compound, symmetry, method, result
hexagonal Pu2Ni17, "P63/mmc, hexagonal", r2SCAN, average Bader volume per Pu atom 18.4 Å3; average Bader volume per Ni atom 11.6 Å3
tetragonal RbLiMgPo2, "I-4m2, tetragonal", r2SCAN+rVV10, density of states effective mass for electrons 0.16 m_0; effective density of states in the conduction band at room temperature 1.6e+18 cm⁻³; CB1–CB2 separation 1.01 eV; m_h* 0.72 m_0; m_h* (DOS) 2.2 m_0; N_V (300 K) 8.4e+19 cm⁻³
tetragonal Sc5Al2Bi, "I4/mcm, tetragonal", r2SCAN, 6p orbital population per Bi atom (occupied states) 3.9; occupied Bi 6p band centre relative to E_F -3.38 eV
hexagonal Y3CoAl3Sn2, "P-62m, hexagonal", r2SCAN, average Bader volume per Y atom 16.4 Å3; average Bader volume per Co atom 23.9 Å3; average Bader volume per Al atom 16.1 Å3; average Bader volume per Sn atom 35.5 Å3
tetragonal LaNi2Ga2, "I4/mmm, tetragonal", r2SCAN, N(E_F) 0.88 per eV per atom
trigonal Ti3NbIn2N2, "P3m1, trigonal", r2SCAN, total magnetic moment per atom 0.02 μ_B/atom
orthorhombic Rb2CrCl3F, "Immm, orthorhombic", r2SCAN+U+rVV10, atomic volume 24.8 Å3/atom
C10H15CuN3O4, P-1, r2SCAN+rVV10, 2p orbital population per N atom (occupied states) 3.6; VBM-referenced center of mass of the occupied N 2p partial DOS -4.38 eV; 1s orbital population per H atom (occupied states) 0.7; VBM-referenced center of mass of the occupied H 1s partial DOS -5.54 eV; 3d orbital population per Cu atom (occupied states) 9.2; VBM-referenced center of mass of the occupied Cu 3d partial DOS -2.18 eV